hcp Ag, (0001) biaxial strain, ε = +3%; GFN1-xTB (tight binding); energy relative to the unstrained structure: 11.89 meV per atom; average of the two in-plane principal stresses (tension taken as positive): 3.340 GPa
TiGeSiO6 (P2), -3% uniaxial strain along [010], other dimensions held; PBEsol; energy relative to the unstrained structure: 6.944 meV per atom; uniaxial stress (tension positive): -4.130 GPa
hcp Co (P63/mmc), -0.8% biaxial strain in the (0001) plane; MEAM (force field); energy relative to the unstrained structure: 1.679 meV per atom; average of the two in-plane principal stresses (tension taken as positive): -3.106 GPa
orthorhombic ordered In<sub>0.75</sub>Ga<sub>0.25</sub>As<sub>0.25</sub>Sb<sub>0.75</sub> (Pmm2), uniaxial strain ∥ [010]: -0.8%; PBEsol; energy relative to the unstrained structure: 0.400 meV per atom; uniaxial stress (tension positive): -0.513 GPa
orthorhombic ordered Hf<sub>0.5</sub>Zr<sub>0.5</sub>O<sub>2</sub> (Pmmn), (001) plane strained biaxially by +2.4%, remaining dimensions unchanged; MACE-MPA-0 (machine-learned potential); energy relative to the unstrained structure: 22.17 meV per atom; average of the two in-plane principal stresses (tension taken as positive): 12.28 GPa
orthorhombic MnCoPtNi<sub>5</sub> (Pmmm), (001) biaxial strain, ε = -1%; PET-OMat-S (machine-learned potential); energy relative to the unstrained structure: 2.602 meV per atom; average of the two in-plane principal stresses (tension taken as positive): -3.574 GPa
Ga2TeSe (R3m), -2.4% biaxial strain in the (0001) plane; LDA; energy relative to the unstrained structure: 10.30 meV per atom; average of the two in-plane principal stresses (tension taken as positive): -2.701 GPa
Li3SbNi2O6 (C2/c), +1.5% biaxial strain in the (100) plane; PET-OMat-S (machine-learned potential); energy relative to the unstrained structure: 3.943 meV per atom; average of the two in-plane principal stresses (tension taken as positive): 4.156 GPa
cubic Cu<sub>2</sub>O (Pn-3m), (001) plane strained biaxially by +2.4%, remaining dimensions unchanged; MACE-MPA-0 (machine-learned potential); energy relative to the unstrained structure: 10.36 meV per atom; average of the two in-plane principal stresses (tension taken as positive): 4.927 GPa
C54-TiSi<sub>2</sub>, (001) biaxial strain, ε = +1%; SevenNet-l3i5 (machine-learned potential); energy relative to the unstrained structure: 2.394 meV per atom; average of the two in-plane principal stresses (tension taken as positive): 2.666 GPa
PdRbCsIBr5 (#44), +3% shear deformation between [010] and [100]; PET-OMat-S (machine-learned potential); energy relative to the unstrained structure: 0.458 meV per atom; shear stress component: 0.133 GPa
ReO3-type WO<sub>3</sub>, (001) biaxial strain, ε = +0.5%; r2SCAN; energy relative to the unstrained structure: 1.318 meV per atom; average of the two in-plane principal stresses (tension taken as positive): 3.428 GPa
Heusler AuAgZn<sub>2</sub>, (001) biaxial strain, ε = +1.6%; PBE (remark: doubtful); energy relative to the unstrained structure: -0.894 meV per atom
trigonal HfSnS<sub>2</sub>Se<sub>2</sub> (P3m1), (0001) plane strained biaxially by +3%, remaining dimensions unchanged; r2SCAN+rVV10; energy relative to the unstrained structure: 20.43 meV per atom; average of the two in-plane principal stresses (tension taken as positive): 4.314 GPa
tetragonal ordered Hf<sub>0.5</sub>Ti<sub>0.5</sub>O<sub>2</sub> (I4<sub>1</sub>md), (001) biaxial strain, ε = +2.25%; SevenNet-0 (machine-learned potential); energy relative to the unstrained structure: 10.76 meV per atom; average of the two in-plane principal stresses (tension taken as positive): 6.289 GPa
hcp Ru (P63/mmc), -2.4% biaxial strain in the (10-10) plane; EAM (force field); energy relative to the unstrained structure: 42.27 meV per atom; average of the two in-plane principal stresses (tension taken as positive): -22.38 GPa